First-principles data

We ran DFT-r2SCAN on the 11 non-hydroxyl O atoms (those within 4 Å of the defect) at interstitial H (charge -1; as a hydroxyl; nearest metals Zn at 2.4 Å, Ga at 2.6 Å, In at 2.6 Å, In at 2.7 Å and Ga at 2.9 Å) in amorphous InGaZnO4 of low density (5.24 g/cm³) (remark: not checked against measurements; a learned potential made the glass; metals trap two of the electrons, and in HSE06 such forms are almost never as stable as charge +1; without the cell's charged background, about 0.2 eV higher per unit of positive charge) and found that its mean initial-state O 1s binding-energy shift (relative to the same atoms without the defect) is 0.06 eV.